r2SCAN meta-GGA gives PdIr₂V (space group #40) an average Bader volume of V of 8.8 Å³, an average Bader volume of Ir of 16.3 Å³ and an average Bader volume of Pd of 14.3 Å³. r2SCAN meta-GGA predicts that Al₉Ni₃Er (space group #155) has a Ni–Al nearest-neighbor distance of 2.31 angstrom and an Er–Al nearest-neighbor distance of 2.96 angstrom. r2SCAN meta-GGA gives Zn₄WNb (space group #216) an EFG Vzz (Nb) of 0.00 ×10²¹ V/m², an EFG Vzz (W) of 0.00 ×10²¹ V/m², an EFG Vzz (Zn) of 2.87 ×10²¹ V/m², an asymmetry parameter η of the Zn EFG tensor of 0.00, an abs(CQ) for Zn of 8.46 MHz and a highest Zn NQR frequency of 2.54 MHz. r2SCAN meta-GGA predicts that VCdNaO₄ (space group #63) has a r²SCAN bandgap excluding SOC of 3.56 eV. HSE06 hybrid DFT gives Zr(IO3)4 (space group P4/n) a calculated electronic band gap of 4.76 eV. r2SCAN meta-GGA predicts that Cu₂PtMgSc₄ (space group #166) has an E_f of -0.48 eV atom⁻¹. r²SCAN+U shifted to the HSE06 gap gives In₂CeCsCl₆ (space group #146) a static refractive index n(0) of 1.70, a high-frequency dielectric constant ε∞ of 2.89, a RI at 589 nm of 1.73, a Δn (long-wavelength limit) of 0.009, a refractive-index anisotropy at 589 nm of 0.010 and a Vd of 34. r2SCAN meta-GGA gives Ta5Al2Sn (space group Fmmm) an ε″ (interband, 3 eV) of 18 and an ε″ (interband, 5 eV) of 10. r2SCAN meta-GGA gives Au₃Zr₃Mg₂ (space group #193) a rigidity modulus of 49.3 GPa, a modulus of elasticity of 129 GPa, a Poisson's ratio (μ) of 0.31, a density of 9.58 g cm⁻³, a bulk modulus B of 109 GPa and an AU of 0.15. r2SCAN meta-GGA gives Rb₃AgSe₂O₈ (space group #164) a calculated minimum vertical gap between the valence and conduction bands of 3.02 eV. r2SCAN meta-GGA gives Ta₅Si₃N (space group #193) a worst-axis resistivity scaling figure of merit ρ0 × λ of 24.6 ×10⁻¹⁶ Ω m². r2SCAN meta-GGA predicts that CsBaHgF6 (space group Imma) has a conduction-band effective mass along c of 12 mₑ and an electron effective mass along a of 24 mₑ. r2SCAN meta-GGA predicts that olivine-type SnMg₂S₄ has an elastic constant C44 of 24.8 GPa, an elastic constant C55 of 24.9 GPa and an elastic constant C66 of 25.7 GPa. r²SCAN+rVV10 gives (H3O)SbF6 (space group I213) a ΔE(VB1–VB2) of 0.03 eV. r2SCAN meta-GGA predicts that SrIn6Ga2 (space group P4/mmm) has a bandwidth of hyperbolic dispersion of 0.00 eV and a mean interband ε″ (800–2500 nm) of 72. r2SCAN meta-GGA predicts that Pd (space group R-3m) has a bulk modulus B of 184 GPa. As measured, Pd (Fm-3m) has a bulk modulus of 180.8 GPa (300 K).